cubic ordered In0.75Ga0.25P in P-43m, cubic
functional: r2SCAN meta-GGA
density-of-states mass of the electrons: 0.09 mₑ
density-of-states mass of the holes: 1.68 mₑ
static permittivity: 12.6